We ran r2SCAN+rVV10 on Cs2Cu2PdBr6 (C2/m, monoclinic) and found that its theoretical E_g is 0.7 eV.

We ran DFT-r2SCAN on Pd12Cu6Au (R-3) and found that its DOS(E_F) is 1.05 per eV per atom.

When Ba3FeTa2O9 (C2/m, monoclinic) is calculated with r2SCAN+U, the electron density-of-states effective mass is 0.89 m0, the effective density of states in the conduction band at room temperature is 2.1e+19 cm⁻³, the CB1–CB2 separation within the CBM spin channel is 0.10 eV, the hole effective mass m_p* is 8.2 m0, the valence-band density-of-states effective mass is 11 m0 and the effective valence band density of states (300 K) is 9.6e+20 cm⁻³.

When C9H10ClN3O5Ru (P-1, triclinic) is calculated with r2SCAN+rVV10, the electric field gradient V_zz at Ru is 7.71 ×10²¹ V/m², the quadrupole asymmetry parameter for ruthenium is 0.73, the abs(C_Q) for Ru is 85.7 MHz, the highest NQR transition frequency for Ru is 23.7 MHz, the electric field gradient V_zz at Cl is 14.0 ×10²¹ V/m² and the quadrupole asymmetry parameter for chlorine is 0.05.